Simulation summary

HSE06 predicts that rhombohedral Cd1 S1 (space group R3m) (at a pressure of 4.5 GPa) has an electron band mass of 0.17 m₀. Measurements on Cd1 S1 (hexagonal, P63mc) at ambient pressure find an electron mass of 0.21 m_e.
PBEsol predicts that tetragonal Au1 Cs1 Se2 (space group P4/mbm) has an electron band mass of 0.52 m₀.
LDA gives a sheet of ScSb3Se4Te2 (+3% uniaxial strain in its plane, at right angles to a shortest lattice vector, other dimensions held) an electron band mass of 0.19 m₀.
r2SCAN gives tetragonal Cs1 H4 Pd1 Rb1 (space group I4̄m2) an electron band mass of 0.66 m₀.
r2SCAN gives tetragonal Cd1 Ga1 Ge1 In1 N4 (space group I4̄) (uniaxial ε_[100] = -3%, ε⊥ = 0) an electron band mass of 0.12 m₀.
rev-vdW-DF2 gives Pb4S3Se (space group Amm2) (remark: doubtful) an electron band mass of 0.15 m₀.
SCC-DFTB+LJ (tight binding) predicts that C40H24S2 (space group P-1) (at 3 GPa) has an electron band mass of 2.36 m₀.
r2SCAN+rVV10 gives C4H5BrClN3 (space group P-1) (+3% biaxial strain in the (001) plane) an electron band mass of 3.24 m₀.
r2SCAN predicts that rhombohedral Cd1 P1 S1 Sc1 (space group R3m) has an electron band mass of 0.27 m₀.
optB88-vdW gives monoclinic Cd2 Pb1 Se4 Zn1 (space group Pm) an electron band mass of 0.16 m₀.
BEEF-vdW predicts that H8N2ClF (space group F-43m) has an electron band mass of 0.48 m₀.
HSE06 predicts that tetragonal Mn1 S4 Si1 Tl2 (space group I4̄2m) (keeping the Tl₂MnSiSe₄ lattice) has an electron band mass of 0.34 m₀.